Computed values

Q: What does r²SCAN+rVV10 give for clean Si0.5Ge0.5(100)-p(2×2) with asymmetric dimers after uptake of 9.8 Br/nm² (periodic surface cell, 1.23 nm² in area) (remark: a rebuilt layer, which a real surface needn't reach; one random arrangement of the alloy; this method missed its lab check on level shifts)?
A: The valence band maximum of the slab's upper half relative to vacuum is -5.64 eV and the LUMO level of the upper half of the slab relative to vacuum is -4.66 eV.

Q: What does HSE06//r²SCAN+rVV10 give for initially bare Ge(100), with buckled dimers (p(2×2)), after adsorbing 7.8 I per nm² (1.28 nm² cell) (remark: a rebuilt layer, which a real surface needn't reach; r2SCAN+rVV10 missed its lab check on level shifts)?
A: The valence band maximum of the slab's upper half relative to vacuum is -5.95 eV and the LUMO level of the upper half of the slab relative to vacuum is -4.72 eV.

Task: estimate the r²SCAN+rVV10 result for initially pristine α-MoO3(010) with HCl adsorbed at 10.8 nm⁻² (periodic surface cell, 1.29 nm² in area) (remark: a rebuilt layer, which a real surface needn't reach; the slab may be too thin).
Answer: valence band maximum of the slab's upper half relative to vacuum -7.90 eV and LUMO level of the upper half of the slab relative to vacuum -6.49 eV

Task: estimate the r²SCAN+rVV10 result for GaN(0001) with 75% of the surface Ga atoms terminated by NH2 and 25% by NH3, after replacement of 1.0 NH2/nm² with Br (periodic surface cell, 1.05 nm² in area) (remark: the polar slab has an unscreened field).
Answer: valence band maximum of the slab's upper half relative to vacuum -5.63 eV and LUMO level of the upper half of the slab relative to vacuum -2.11 eV

Q: What does r²SCAN+rVV10 give for fluorinated anatase TiO2(101), with 5.2 terminal F and 5.2 bridging F per nm² (1.16 nm² cell)?
A: The valence band maximum of the slab's upper half relative to vacuum is -9.61 eV and the LUMO level of the upper half of the slab relative to vacuum is -6.77 eV.

Task: estimate the HSE06//r²SCAN+rVV10 result for α-quartz SiO2(10-10) with 7.6 vicinal silanols per nm², after adsorbing 0.8 HCl per nm² (1.31 nm² cell).
Answer: valence band maximum of the slab's upper half relative to vacuum -9.16 eV and LUMO level of the upper half of the slab relative to vacuum -1.53 eV

Task: estimate the HSE06//r²SCAN+rVV10 result for hydroxylated bixbyite Y2O3(111) (3.1 bridging OH nm⁻²) after exchange of 0.5 OH nm⁻² for Br (periodic surface cell, 1.94 nm² in area).
Answer: valence band maximum of the slab's upper half relative to vacuum -6.18 eV and LUMO level of the upper half of the slab relative to vacuum -1.26 eV

Task: estimate the HSE06//r²SCAN+rVV10 result for initially bare GaAs(110), after adsorbing 8.9 HBr per nm² (1.35 nm² cell) (remark: a rebuilt layer, which a real surface needn't reach; r2SCAN+rVV10 missed its lab check on level shifts).
Answer: valence band maximum of the slab's upper half relative to vacuum -5.66 eV and LUMO level of the upper half of the slab relative to vacuum -3.70 eV

Task: estimate the r²SCAN+rVV10 result for HBr-adsorbed a-HfO2 (5.0 HBr/nm², initially bare surface) (periodic surface cell, 1.20 nm² in area) (remark: a rebuilt layer, which a real surface needn't reach; one patch of a glass that a learned potential made).
Answer: valence band maximum of the slab's upper half relative to vacuum -7.20 eV and LUMO level of the upper half of the slab relative to vacuum -3.23 eV

Task: estimate the r²SCAN+rVV10 result for In0.5Ga0.5As(110) slab, initially bare, with Cl surface coverage of 8.2 atoms per square nanometre (periodic surface cell, 1.46 nm² in area) (remark: a rebuilt layer, which a real surface needn't reach; the alloy is an ordered stand-in; this method missed its lab check on level shifts).
Answer: valence band maximum of the slab's upper half relative to vacuum -6.13 eV and LUMO level of the upper half of the slab relative to vacuum -5.15 eV

Q: What does r²SCAN+rVV10 give for initially clean, unterminated 4H-SiC(11-20) after adsorbing 0.9 nm⁻² of S (periodic surface cell, 1.07 nm² in area) (remark: this method missed its lab check on level shifts)?
A: The valence band maximum of the slab's upper half relative to vacuum is -5.64 eV and the LUMO level of the upper half of the slab relative to vacuum is -4.64 eV.

Q: What does HSE06//r²SCAN+rVV10 give for HBr-covered rutile SnO2(110) (3.1 HBr/nm², initially bare) (periodic surface cell, 1.29 nm² in area) (remark: sensitive to the slab's thickness)?
A: The valence band maximum of the slab's upper half relative to vacuum is -7.83 eV and the LUMO level of the upper half of the slab relative to vacuum is -5.32 eV.